Formula & Space group & Case & Functional & Remark & Result \\
\hline
Ni2Si & Pnma, No. 62 & vanadium dopant on a Si site, chemical-potential range limited by precipitation of the pure elements or by vacancies forming spontaneously, without other compounds as competing phases & RPBE on r2SCAN geometries & not checked against measurements & solution energy (Ni-rich, V from bulk V) -0.09 eV; solution energy (Si-rich, V from bulk V) 1.45 eV \\
TaSi2 & P6_222, No. 180 & C bound to the Si vacancy, C coordinated by 5 Si and 5 Ta, vacancy formation energy included, C from CH4 releasing H2, removed Si referenced to elemental Si & r2SCAN+rVV10 on rescaled r2SCAN geometries & not checked against measurements & solution energy (without zero-point energy) 4.67 eV; solution energy (with zero-point energy from r2SCAN) 4.04 eV \\
single interstitial Co atom in a-GeSe & - & q = +2 e, Fermi level in mid-gap, arithmetic mean over the global-minimum sites of the cells & HSE06 on r2SCAN geometries & not checked against measurements; a learned potential made the glass & solution energy (against a free Co atom) -3.14 eV \\
RhSi & Pnma, No. 62 & Os dopant on a Si site (Os_Si), chemical-potential range limited by precipitation of the pure elements or by vacancies forming spontaneously, without other compounds as competing phases & RPBE on r2SCAN geometries & not checked against measurements & solution energy (Rh-rich, Os from bulk Os) 2.60 eV; solution energy (Si-rich, Os from bulk Os) 4.19 eV \\
MoN & Pnma, No. 62 & O bound to the N vacancy, O neighboring 6 Mo and 3 N, vacancy creation included, reference states: O2(g) for added O, elemental nitrogen for removed N & r2SCAN & not checked against measurements; the defect's cell may have distorted, which slightly raises its energy & solution energy (without zero-point energy) -1.45 eV; solution energy (with zero-point energy) -1.43 eV \\
MoSi2 & I4/mmm, No. 139 & Fe dopant on a Si site (Fe_Si), chemical-potential range limited by precipitation of the pure elements or by vacancies forming spontaneously, without other compounds as competing phases & optB86b-vdW on r2SCAN geometries & not checked against measurements; may not be converged with the cell's size & solution energy (Mo-rich, Fe from bulk Fe) 1.31 eV; solution energy (Si-rich, Fe from bulk Fe) 2.00 eV \\
single interstitial Hf atom in a-Ru37Ta37N26 & - & initial guess: largest voids, structure relaxed, mean across sites & PBEsol on r2SCAN geometries & not checked against measurements; a learned potential made the glass & solution energy (against bulk Hf) -1.06 eV \\
HfB2 & P6/mmm, No. 191 & Ag dopant on a B site (Ag_B), chemical-potential range limited by precipitation of the pure elements or by vacancies forming spontaneously, without other compounds as competing phases & optB86b-vdW on r2SCAN geometries & not checked against measurements; may not be converged with the cell's size & solution energy (Hf-rich, Ag from bulk Ag) 4.32 eV; solution energy (B-rich, Ag from bulk Ag) 5.88 eV \\
MgAl2O4 in the amorphous state & - & one triplet O2 molecule, min.-energy site, 1 cell, d(center–nearest atom) = 2.29 Å in pristine glass, min. contact d(O···Mg) = 2.24 Å & rev-vdW-DF2 on r2SCAN+rVV10 geometries & not checked against measurements; a learned potential made the glass; bonds of the glass change; the search can miss sites where the gas takes an electron or reacts & solution energy (from the free gas, negative if bound) 0.37 eV \\
Ta4N3 & I4/mmm, No. 139 & Re dopant on a Ta site (Re_Ta), vacancy-ordered rock-salt structure, lowest-energy inequivalent site & r2SCAN & not checked against measurements; the ideal crystal is unstable in this method & solution energy (against bulk Re and bulk Ta) 2.33 eV \\
single interstitial Rh atom in a-SrTiO3 & - & q = +2 e, Fermi level in mid-gap, arithmetic mean over the global-minimum sites of the cells & r2SCAN+rVV10 on r2SCAN geometries & not checked against measurements; a learned potential made the glass & solution energy (against bulk Rh) 1.54 eV; solution energy (against a free Rh atom) -4.25 eV \\
Ta2C & P-3m1, No. 164 & B bound to the C vacancy, B uptake from B2H6 with H2 evolution, at a site bordered by 6 Ta, counting the cost of creating the vacancy by moving one C to its elemental phase & RPBE on rescaled r2SCAN geometries & not checked against measurements & solution energy (without zero-point energy) 0.74 eV; solution energy (with zero-point energy from r2SCAN) 0.45 eV \\
single interstitial Y atom in a-TiN & - & initial guess: largest voids, structure relaxed, mean across sites & PBEsol on r2SCAN geometries & not checked against measurements; a learned potential made the glass; an estimate, as the glass settled further at some sites & solution energy (against bulk Y) -0.80 eV \\
an extra Ni atom in organosilicate glass (SiCOH) with one methyl group to three Si & - & charge 0, mean over cells' lowest sites & HSE06 on r2SCAN geometries & not checked against measurements; the glass is a bond-switching model & solution energy (against a free Ni atom) -0.71 eV \\
W & Pm-3n, No. 223 & Cl interstitial defect (Cl_i), lowest-energy site, Cl coordinated by 5 W, relative to gas-phase Cl2 & RPBE on rescaled r2SCAN geometries & not checked against measurements & solution energy (without zero-point energy) 6.42 eV; solution energy (with zero-point energy from r2SCAN) 6.49 eV \\
TiSi2 & Cmcm, No. 63 & Ta interstitial defect (Ta_i) & r2SCAN & not checked against measurements; it pushes an atom of Ti off its site & solution energy (against bulk Ta) 4.71 eV \\
ZrC & Fm-3m, No. 225 & Fe interstitial defect (Fe_i) & PBEsol on r2SCAN geometries & not checked against measurements & solution energy (against bulk Fe) 5.39 eV \\
Al3Ti & I4/mmm, No. 139 & Ar interstitial defect (Ar_i), Ar replaces Al and the displaced Al goes off-lattice (lowest-energy site), 4 Ti/8 Al neighbours, vs. Ar gas & r2SCAN+rVV10 on rescaled r2SCAN geometries & not checked against measurements; the lowest interstitial has a host atom off its site, which may take a high barrier to reach; in the undisturbed crystal it would dissolve less, bind to vacancies much more strongly and perhaps move faster & solution energy (without zero-point energy) 8.29 eV; solution energy (with zero-point energy from r2SCAN) 8.32 eV \\
Mo3Si & Pm-3n & V on Si's site & r2SCAN & not checked against measurements & solution energy (against bulk V and bulk Si) 1.51 eV \\
NiSi2 & Fm-3m, No. 225 & Rh dopant on a Ni site (Rh_Ni) & PBEsol on r2SCAN geometries & not checked against measurements & solution energy (against bulk Rh and bulk Ni) -0.56 eV \\
amorphous GeO2 & - & one Ar atom, at one cell's lowest site, centred 2.87 Å from the nearest atom of the undisturbed glass, closest contact Ar to O 2.99 Å & rev-vdW-DF2 on r2SCAN+rVV10 geometries & not checked against measurements; a learned potential made the glass & solution energy (from the free gas, negative if bound) -0.16 eV \\
VN & P-6m2, No. 187 & Pt dopant on a N site (Pt_N) & PBEsol on r2SCAN geometries & not checked against measurements; may not be converged with the cell's size & solution energy (against bulk Pt and N2) 10.19 eV \\
an extra Au atom in amorphous NbN & - & relaxed from the largest voids, mean over sites & r2SCAN & not checked against measurements; a learned potential made the glass; the glass settled further at some sites & solution energy (against bulk Au) 1.54 eV \\
TaB2 & P6/mmm & interstitial Mg & r2SCAN & not checked against measurements; the ideal crystal is unstable in this method; it pushes an atom of B off its site & solution energy (against bulk Mg) 9.70 eV \\
IrSi & Pnma, No. 62 & Rh dopant on an Ir site (Rh_Ir) & optB86b-vdW on r2SCAN geometries & not checked against measurements & solution energy (against bulk Rh and bulk Ir) -0.32 eV \\
single interstitial Y atom in a-Pd80Si20 & - & initial guess: largest voids, structure relaxed, mean across sites & PBEsol on r2SCAN geometries & not checked against measurements; a learned potential made the glass & solution energy (against bulk Y) -1.92 eV; solution energy at the easiest hop's saddle (against bulk Y) -0.89 eV \\
an extra Ta atom in amorphous Pd80Si20 & - & relaxed from the largest voids, mean over sites & PBEsol on r2SCAN geometries & not checked against measurements; a learned potential made the glass & solution energy (against bulk Ta) -0.48 eV \\
amorphous SiO2 with one OH group to six Si, containing one interstitial Ni atom & - & q = +2 e, Fermi level in mid-gap, arithmetic mean over the global-minimum sites of the cells & DD-PBE0 on r2SCAN geometries & not checked against measurements; the glass is a bond-switching model & solution energy (against a free Ni atom) -2.46 eV \\
single interstitial Si atom in a-Ni60Nb40 & - & initial guess: largest voids, structure relaxed, mean across sites & r2SCAN & not checked against measurements; a learned potential made the glass & solution energy (against bulk Si) -1.20 eV; solution energy at the easiest hop's saddle (against bulk Si) 0.21 eV \\
ZrB2 & P6/mmm, No. 191 & Si dopant on a Zr site (Si_Zr) & r2SCAN & not checked against measurements; may not be converged with the cell's size & solution energy (against bulk Si and bulk Zr) 6.35 eV \\
single interstitial La atom in a-Ti38B25N37 & - & initial guess: largest voids, structure relaxed, mean across sites & PBEsol on r2SCAN geometries & not checked against measurements; a learned potential made the glass & solution energy (against bulk La) -0.52 eV \\
MoC & P-6m2 & Bi on Mo's site & PBEsol on r2SCAN geometries & not checked against measurements & solution energy (against bulk Bi and bulk Mo) 7.55 eV \\